Computed values

compound	space group	case	functional	remark	result
TlPtBiO6	P312	+1.6% biaxial strain in the (10-10) plane	PET-MAD-S 1.6 (machine-learned potential)	-	energy relative to the unstrained cell 3.891 meV/atom; mean in-plane stress, positive in tension 2.869 GPa
Co3Ag4Cu	P2/m	+1% biaxial strain in the (001) plane	DFT (PBEsol)	-	net magnetic moment 0.63 μB/atom
PbTi4SiC2	No. 187	-	MS1	-	formation energy -0.70 eV/atom
GaAl2P2As	No. 107	+0.5% biaxial strain in the (110) plane	DFT (r2SCAN)	-	lattice constant a 3.634 Å; lattice constant c 15.55 Å; density 4.214 g/cm³; mean distance to the nearest neighbour 2.540 Å; shortest distance from P to its first shell of neighbours 2.507 Å; longest distance from P to its first shell of neighbours 2.585 Å
Sn2CoCu4Ag	No. 25	+1% biaxial strain in the (010) plane	optPBE-vdW	-	mean in-plane stress, positive in tension 1.465 GPa
Sn2Mn2Lu	No. 139	-4.5% biaxial strain in the (100) plane, other dimensions held	HISS	not the ground state; doubtful	density of states within about 0.2 eV of the Fermi level 0.465 states/eV per atom; largest spin moment on one atom 4.380 μB; energy relative to the unstrained cell 47.15 meV/atom; mean in-plane stress, positive in tension -8.017 GPa
ZnPtCoTi	No. 216	-	DFT (PBEsol)	not the ground state; without LO-TO splitting	highest zone-center phonon frequency 245 cm-1
Zn2TlCsSb2	No. 164	-	TASK	-	mean electron effective mass 0.24 m_e